Simulation summary

When the gas-phase reaction [GaCl2(OAc)]2 → 2 GaCl2(OAc) is calculated with PBE0-D3(BJ) (remark: not checked against measurements), the reaction entropy at 298 K and 1 bar is 197 J/(mol K).
We ran rev-vdW-DF2 on the band of the Si-O stretch of OH bonded to Ru and Si (one mode per cell) at the reacting site after the step O-Ru(EtCp)* + N2H4 → O-Ru(NHNH2)* + EtCpH (earlier: Ru(EtCp)(dmpd) binds at O-H and loses dmpd as Hdmpd; dmpd = 2,4-dimethylpentadienyl) on α-cristobalite SiO2(101) with 4.9 single silanols per nm² (1.6 nm² cell) (remark: not checked against measurements; the product may have lower forms) and found that its infrared intensity (per cell, field normal to the surface) is 27 km/mol.